{"compound": "Sc2TiNbAg4", "space_group": "No. 25", "method": "r²SCAN", "density of states within about 0.2 eV of the Fermi level [states/eV per atom]": 0.952, "spin polarisation near the Fermi level [%]": 8.01, "largest spin moment on one atom [μB]": 1.270}
{"compound": "ordered W0.5Mo0.5O3", "space_group": "No. 4", "system": "+2% biaxial strain in the (001) plane", "method": "PBEsol", "remark": "doubtful", "mean electron mass [m_e]": 0.41}
{"compound": "wurtzite GaN", "space_group": "No. 186", "system": "+3.6% biaxial strain in the (11-20) plane", "method": "HSE06@PBE", "computed band gap [eV]": 2.48, "lab value": "unstrained GaN (P63mc): band gap = 3.45 eV (298 K, direct)"}
{"compound": "RuMoN2", "space_group": "R-3m", "system": "at 4 GPa", "method": "r²SCAN", "density of states within about 0.2 eV of the Fermi level [states/eV per atom]": 0.712, "mean Fermi velocity [10⁵ m/s]": 4.494}